A complex of a Si-on-N antisite and Si-site B in β-silicon nitride (P6₃/m, No. 176) (charge +2, on the N site with 3 Si at 1.73 Å, atom: N with 1 B at 1.44 Å and 2 Si at 1.77 Å, 1.4 Å from the defect) was studied in PBEsol ΔSCF on r2SCAN geometries (remark: such values missed their lab check), where its N 1s core-level shift relative to the same site in the perfect crystal equals 1.36 eV and its N 1s core-level binding energy shift relative to the average over N sites in the perfect crystal equals 1.45 eV.